Calculated properties

low-density non-crystalline InGaZnO₄ (mass density 4.75 g/cm³), In atom (bonded to 5 O and 1 H; to 6 O without the defect; 2.40 Å from the defect) at interstitial H (charge -1; as H on metal; nearest metals Ga at 1.7 Å, In at 2.0 Å, In at 2.4 Å, In at 3.2 Å and Ga at 3.4 Å)
functional: DFT (r2SCAN)
remark: not checked against measurements; a learned potential made the glass; usually not the lowest form at this charge; without the cell's charged background, about 0.2 eV higher per unit of positive charge; with the core hole its sign may differ
initial-state In 1s core-level binding energy shift relative to the In average in the defect-free film: -0.12 eV
In 1s binding energy shift without final-state effects, relative to the same atom in the absence of the defect: -0.22 eV